DFT results

[r2SCAN] Mg8Ga2Sn (space group C2/m): gallium electric field gradient (V_zz) = 2.33 ×10²¹ V/m², asymmetry parameter of the electric field gradient at Ga = 0.96, absolute value of eQV_zz/h at the gallium nucleus = 9.63 MHz, frequency of the uppermost Ga NQR line = 5.50 MHz, tin electric field gradient (V_zz) = 5.04 ×10²¹ V/m², asymmetry parameter of the electric field gradient at Sn = 0.33
[r2SCAN] La2Co2Sn (space group C2/c): lanthanum electric field gradient (V_zz) = 8.64 ×10²¹ V/m², asymmetry parameter of the electric field gradient at La = 0.74, absolute value of eQV_zz/h at the lanthanum nucleus = 43.0 MHz, frequency of the uppermost La NQR line = 8.68 MHz, cobalt electric field gradient (V_zz) = 1.43 ×10²¹ V/m², asymmetry parameter of the electric field gradient at Co = 0.69
[r2SCAN] intermetallic MgCu5 (space group Cmmm, orthorhombic): magnesium electric field gradient (V_zz) = 0.23 ×10²¹ V/m², asymmetry parameter of the electric field gradient at Mg = 0.34, absolute value of eQV_zz/h at the magnesium nucleus = 1.09 MHz, frequency of the uppermost Mg NQR line = 0.321 MHz
[r2SCAN] Sc4Pd5Pt4 (space group I4/m): scandium electric field gradient (V_zz) = -1.78 ×10²¹ V/m², asymmetry parameter of the electric field gradient at Sc = 0.26, absolute value of eQV_zz/h at the scandium nucleus = 9.45 MHz, frequency of the uppermost Sc NQR line = 2.01 MHz
[r²SCAN+rVV10] Cs2NaTlAs2 (space group Ibam): cesium electric field gradient (V_zz) = -4.12 ×10²¹ V/m², asymmetry parameter of the electric field gradient at Cs = 0.23, absolute value of eQV_zz/h at the cesium nucleus = 0.342 MHz, frequency of the uppermost Cs NQR line = 0.073 MHz, sodium electric field gradient (V_zz) = 0.80 ×10²¹ V/m², asymmetry parameter of the electric field gradient at Na = 0.20
[r2SCAN] iridium palladium silicide (IrPdSi) (space group Pnma, orthorhombic): palladium electric field gradient (V_zz) = 2.07 ×10²¹ V/m², asymmetry parameter of the electric field gradient at Pd = 0.67, absolute value of eQV_zz/h at the palladium nucleus = 33.1 MHz, frequency of the uppermost Pd NQR line = 9.23 MHz, silicon electric field gradient (V_zz) = -2.84 ×10²¹ V/m², asymmetry parameter of the electric field gradient at Si = 0.40
[r2SCAN] intermetallic Sr2NiAgSn4 (space group Amm2, orthorhombic): nickel electric field gradient (V_zz) = -2.31 ×10²¹ V/m², asymmetry parameter of the electric field gradient at Ni = 0.89, absolute value of eQV_zz/h at the nickel nucleus = 9.06 MHz, frequency of the uppermost Ni NQR line = 5.09 MHz, silver electric field gradient (V_zz) = -2.64 ×10²¹ V/m², asymmetry parameter of the electric field gradient at Ag = 0.20
[r2SCAN] thallium fluoroberyllate (space group Pnma, orthorhombic): beryllium electric field gradient (V_zz) = -0.072 ×10²¹ V/m², asymmetry parameter of the electric field gradient at Be = 1, absolute value of eQV_zz/h at the beryllium nucleus = 0.093 MHz, frequency of the uppermost Be NQR line = 0.053 MHz
[r2SCAN] intermetallic Sc5Ni2In4 (space group Pbam, orthorhombic): nickel electric field gradient (V_zz) = 4.38 ×10²¹ V/m², asymmetry parameter of the electric field gradient at Ni = 0.32, absolute value of eQV_zz/h at the nickel nucleus = 17.2 MHz, frequency of the uppermost Ni NQR line = 8.74 MHz
[r2SCAN] actinium neptunium oxide (AcNpO5) (space group Immm, orthorhombic): actinium electric field gradient (V_zz) = 38.7 ×10²¹ V/m², asymmetry parameter of the electric field gradient at Ac = 0.86, neptunium electric field gradient (V_zz) = 55.4 ×10²¹ V/m², asymmetry parameter of the electric field gradient at Np = 0.50
[r2SCAN] intermetallic La4TiSn8 (space group Pmm2, orthorhombic): titanium electric field gradient (V_zz) = 0.62 ×10²¹ V/m², asymmetry parameter of the electric field gradient at Ti = 0.97, absolute value of eQV_zz/h at the titanium nucleus = 3.73 MHz, frequency of the uppermost Ti NQR line = 0.719 MHz
[r2SCAN] intermetallic Mn5FeRh6 (space group Immm, orthorhombic): iron electric field gradient (V_zz) = -0.94 ×10²¹ V/m², asymmetry parameter of the electric field gradient at Fe = 0.57
[r2SCAN] AlTi4CO2 (space group P63/mmc, hexagonal): oxygen electric field gradient (V_zz) = -0.47 ×10²¹ V/m², asymmetry parameter of the electric field gradient at O = 0.00, absolute value of eQV_zz/h at the oxygen nucleus = 0.290 MHz, frequency of the uppermost O NQR line = 0.087 MHz
[r2SCAN] lanthanum rhodium antimonide (LaRh2Sb) (space group Pnma, orthorhombic): antimony electric field gradient (V_zz) = 8.25 ×10²¹ V/m², asymmetry parameter of the electric field gradient at Sb = 0.76, absolute value of eQV_zz/h at the antimony nucleus = 108 MHz, frequency of the uppermost Sb NQR line = 29.8 MHz
[r²SCAN+rVV10] K6Po2O (space group P-3m1, trigonal): potassium electric field gradient (V_zz) = -3.65 ×10²¹ V/m², asymmetry parameter of the electric field gradient at K = 0.47, absolute value of eQV_zz/h at the potassium nucleus = 5.32 MHz, frequency of the uppermost K NQR line = 2.76 MHz, polonium electric field gradient (V_zz) = -2.45 ×10²¹ V/m², asymmetry parameter of the electric field gradient at Po = 0.00
[r²SCAN+rVV10] potassium magnesium zirconium selenide (K2MgZrSe4) (space group P2/m, monoclinic): magnesium electric field gradient (V_zz) = 0.66 ×10²¹ V/m², asymmetry parameter of the electric field gradient at Mg = 0.15, absolute value of eQV_zz/h at the magnesium nucleus = 3.20 MHz, frequency of the uppermost Mg NQR line = 0.955 MHz, zirconium electric field gradient (V_zz) = -4.86 ×10²¹ V/m², asymmetry parameter of the electric field gradient at Zr = 0.01